First-principles data

crystal & space group & case & theory & remark & result \\
\hline
Cl substituting for Si at the coincidence interface of tetragonal MoSi2(110) with Ta-terminated WC-type TaN(0001) & - & one solute atom per 0.71 nm², matched at 4:9 surface cells, rotated by 0.1°, TaN strained by 2.8% and 2.5% & r2SCAN & not checked against measurements; an idealized interface, with no sites tried inside the TaN; the host has moments that may be an artifact; the conductor would break within itself first & surface segregation energy of a substitutional solute from bulk MoSi$_2$ onto the MoSi$_2$ fracture surface (< 0 when bound) -5.07 eV \\
SiO$_2$(101) (α-cristobalite, single SiOH: 4.9 nm⁻²) & - & C atom (in C6H19AlN3; bonded to 3 H and N; C-N 1.48 Å; one of 2 alike) of reacted Al(NMe2)3 (turned into C6H19AlN3 (with H from the slab, on O)), adsorbed at a surface density of 0.61 × 10¹⁴ per cm² & PBEsol ΔSCF on r²SCAN+rVV10 geometries & not checked against measurements; other products may be lower & C 1s CLS (reference: C bonded to 3 H and N in gas-phase Al(N(CH3)2)3) 0.72 eV \\
formation of NiH(OH)(CO)$_3$ from Ni(CO)$_3$ and H$_2$O by gas-phase oxidative addition & - & - & PBE0-D3(BJ) on a saddle from the learned potential OrbMol-v2 & not checked against measurements; DFT didn't confirm this saddle & electronic energy of the singlet transition state relative to the separated reactants 191.5 kJ/mol \\
pair of neutral P and Ca atoms in vacuum & - & lowest state found, E(AB) − E(A) − E(B) & scalar-relativistic LDA & not checked against measurements & interaction energy at a separation of 0.45 Å 938.6 eV; interaction energy at a separation of 0.5 Å 701.7 eV; interaction energy at a separation of 0.6 Å 423.4 eV; interaction energy at a separation of 0.7 Å 277.7 eV; interaction energy at a separation of 0.8 Å 187.6 eV; interaction energy at a separation of 0.9 Å 122.5 eV \\
titanium adatom on the silicon/titanium-terminated (001) face of C49-type TiSi$_2$ & - & unreconstructed & RPBE + transition-state theory with r²SCAN vibrations & the same calculation in r2SCAN missed its lab check on pure metals' adatoms; its lowest form is Ti on Si's site plus Si adatom; a lower path may exist; uses lower magnetic states in which it wasn't relaxed; this ideal face wouldn't be stable in equilibrium & log10 of the defect diffusivity perpendicular to [100] in cm²/s at 300 °C -23.0; log10 of the surface-layer thickness–diffusivity product for mass transport (δD, cm^3 s^-1), 100 °C, across [100], at exact stoichiometry -61.9; log10 of the surface-layer thickness–diffusivity product for mass transport (δD, cm^3 s^-1), 300 °C, across [100], at exact stoichiometry -42.7; log10 of the surface-layer thickness–diffusivity product for mass transport (δD, cm^3 s^-1), 400 °C, across [100], at exact stoichiometry -37.4 \\
Cu & Fm-3m & free-standing 3.1 nm thick (111) film, 15 atomic layers, with 9 N atoms/nm² adsorbed in an ordered layer on the top face & PBEsol on rescaled r²SCAN geometries & - & electronic density of states D(E$_F$) per atom of the conducting material 0.320 states/(eV atom) \\
In-Ga-O in the amorphous phase (In:Ga at. ratio 2:1) & - & O atom (bonded to 1 In and 2 Ga; 2.85 Å from the defect) at an O vacancy holding one H (charge +1; as H on metal; the missing O was bonded to 1 In and 2 Ga; nearest metals Ga at 2.1 Å, Ga at 2.5 Å, In at 3.1 Å, Ga at 3.2 Å and Ga at 3.6 Å) & r2SCAN & not checked against measurements; a learned potential made the glass; without the cell's charged background, about 0.2 eV higher per unit of positive charge; with the core hole its sign may differ & O 1s XPS binding energy shift (initial-state approximation) referenced to the mean of all O sites in the defect-free film 0.01 eV; change in the atom's initial-state O 1s binding energy on introducing the defect 0.11 eV \\
gas-phase reaction MgCl(NMe2) → MgCl + NMe2 & - & - & ωB97M(2)//PBE0-D3(BJ) & not checked against measurements & bond strength as the dissociation enthalpy at T = 298 K 270.3 kJ/mol \\
RuAl(110) / TiN(111) (Ti-terminated) coincidence interface containing interstitial C & - & one impurity atom per 1.64 nm², near-coincidence match of 13:21 surface cells, in-plane rotation 11.3°, misfit accommodated by straining TiN 1.7% and -1.2% & PBEsol & the same calculation in r2SCAN missed its lab check; an idealized interface, with no sites tried inside the TiN; the conductor would break within itself first & solute-induced change in the work of separation per solute atom in the Rice-Wang model, solute on the RuAl side after fracture (negative = embrittling) 0.71 eV \\
the aqueous oxidation of the Ge-H bond of GeH(GeH3)F-H (a cluster model of germanium) by H2O2 & - & 3 further explicit waters, etchant at 1 mol/L, multistep oxidation & ωB97M-V/C-PCM//B3LYP-D4 & this method missed its lab check; the change with temperature is unreliable; probably too high, as this functional overestimates saddles with a long O-O bond; ωB97M-V's barriers for Ge and SiGe are far above those from measured etch rates & base-10 logarithm of the per-bond Eyring rate in s⁻¹ at 80 °C and an etchant concentration of 1 mol L⁻¹ -11.4 \\
low-density amorphous InGaZnO$_4$ (5.24 g/cm³) & - & O atom (bonded to 1 In, 2 Ga and 1 Zn; 2.98 Å from the defect) at an O vacancy (charge +2; the missing O was bonded to 1 In and 2 Zn; nearest metals Zn at 2.2 Å, In at 2.4 Å, Zn at 3.0 Å, Ga at 3.1 Å and Ga at 3.2 Å) & r2SCAN & such values missed their lab check; a learned potential made the glass & C_Q(¹⁷O) -2.39 MHz; η$_Q$ 0.35 \\
wurtzite AlN & P63mc & Bi on Al's site, charge +2, no free-carrier scattering, 1e20 defects/cm³ & r²SCAN + T-matrix and Boltzmann transport & this method missed its lab check on dopants that give free carriers; the defect's scattering is probably a little low & average phonon-defect scattering rate at 2 THz 16 ns⁻¹; average phonon-defect scattering rate at 3 THz 720 ns⁻¹; average phonon-defect scattering rate at 4 THz 210 ns⁻¹; average phonon-defect scattering rate at 6 THz 70 ns⁻¹; average phonon-defect scattering rate at 8 THz 110 ns⁻¹; average phonon-defect scattering rate at 12 THz 110 ns⁻¹ \\
the Σ9 (114)[1-10] symmetric tilt grain boundary in rock-salt HfN & - & - & LDA + Landauer transport & the same calculation in r2SCAN missed its lab check on pure metals' clean boundaries; its magnetic state is unsure & resistance-area product 2.22 fΩ m²; average reflection probability R 71.2 %; Landauer G/A 0.3211 ×10¹⁵ S/m² \\
β-Si3N4(0001) with 6.0 NH2 and 6.0 NH per nm² & - & N atom (in C4H15HfN4; bonded to H, N and Hf; accepting an H bond from N) of the adsorbed product of the step N-Hf(NMe2)3* + N2H4 → N-Hf(NMe2)2(NHNH2)* + HNMe2 (earlier: Hf(NMe2)4 binds at N-H and loses NMe2 as HNMe2), coverage 0.67 per nm² & HSE06 ΔSCF on r²SCAN+rVV10 geometries & not checked against measurements; the product may have lower forms & N 1s CLS vs. the N site with 2 H and one N as bonded neighbors in gas-phase N$_2$H$_4$ -3.96 eV \\
the gas-phase dissociative electron attachment e⁻ + MoH(CO)4 → Mo(CO)4 + H⁻ & - & - & CCSD(T)//ωB97X-D3(BJ) & not checked against measurements & thermochemical reaction threshold ΔE(0 K) 0.96 eV \\
MoO(CH$_3$)Cl(a) → Mo(CH$_3$)Cl(a) + O(a) on the Mo(110) facet & - & - & rev-vdW-DF2 & this method puts whole depositions too far uphill & ΔE$_r$ (each adsorbed species calculated separately) -0.78 eV \\
zinc-blende SiGe & F-43m & vacancy of Si, an ordered alloy, net spin 3 μB at charge -1 and 2 μB at charge -2 & r2SCAN & the spin is unsure; such values missed their lab check & lattice relaxation energy in charge state -1, starting from the relaxed structure of charge state -2 0.13 eV; Huang–Rhys factor in charge state -1, starting from the geometry of charge state -2 10; effective phonon energy at charge -1, -1/-2 configuration coordinate 13 meV; lattice relaxation energy in charge state -2, starting from the relaxed structure of charge state -1 0.09 eV; Huang–Rhys factor in charge state -2, starting from the geometry of charge state -1 7.7; effective phonon energy at charge -2, -1/-2 configuration coordinate 11 meV \\
freestanding 2H-WS$_2$ (monolayer, 4% biaxial tensile strain) with one W interstitial inside the sheet & - & - & rev-vdW-DF2 & not checked against measurements & binding energy of the free neutral atom to the sheet (positive if bound) 4.59 eV \\
Y-doped wurtzite Al$_{0.67}$Sc$_{0.33}$N with Y on 16.7% of cation sites & - & no applied stress, one SQS realization with cell contents Al$_{24}$Sc$_{16}$Y$_8$N$_{48}$ & r²SCAN+rVV10 & this method missed its lab check & electronic dielectric constant in the basal plane 5.41; high-frequency dielectric constant parallel to the c axis 5.60 \\
polar Pca2₁ phase of HfO$_2$ with 3.12 cat.% Y and 3.12 cat.% Ta & - & cell relaxed to zero stress, single Hf$_{30}$YTaO$_{64}$ SQS, all units switched together through Pbcm, oxygen penetrating the cation planes & r²SCAN+rVV10 & not checked against measurements & switching barrier E$_b$ 164.6 meV per formula unit; energy difference between the reversed and initial states at fixed dopant positions 0.2 meV per formula unit; switched charge density along c divided by two (P$_s$) 68.0 μC/cm2 \\
gaseous W(CO)5(OH2) & - & name: aquapentacarbonyltungsten & ωB97M-V without VV10//ωB97X-D3(BJ) & not checked against measurements & α$_{iso}$ (static, electronic) 20.6 Å^3 \\
wurtzite-type AlN with calcium substituted on 16.7% and titanium on 16.7% of the cation sites & - & (0001) film, -3% epitaxial strain, one Al$_{32}$Ca$_8$Ti$_8$N$_{48}$ SQS supercell, single-domain state & r²SCAN+rVV10 & this method missed its lab check & d$_{33}$,eff of a clamped film along the film normal 3.11 pm/V \\
the gas-phase dissociative electron attachment e⁻ + RhMeF2 → RhF2 + CH3⁻ & - & - & ωB97M-V//ωB97X-D3(BJ) & not checked against measurements & thermochemical reaction threshold ΔE(0 K) 1.67 eV \\
F at an interstitial site in amorphous Ga-Zn oxide (Ga:Zn = 1:5 at. ratio) & - & averaged over sites, E$_F$ = CBM, ½F$_2$ reference & HSE06 (relaxed in HSE06) & a learned potential made the glass; not checked against measurements & ΔE$_f$ (charge -1) -3.47 eV \\